gaseous Mg(SiH3)Cl, name: chloro(silyl)magnesium by ωB97M-V without VV10//ωB97X-D3(BJ) => dipole moment 1.45 D
gaseous Pd(EtCp)2 by PBE0-D3(BJ) (remark: a ground state's spin is unsure) => dipole moment 0.58 D, HOMO energy -4.48 eV, calculated HOMO-LUMO gap 2.76 eV, zero-point energy 730.2 kJ/mol, standard entropy at 298 K 548 J/(mol K), harmonic wavenumber of the strongest infrared band 3127 cm-1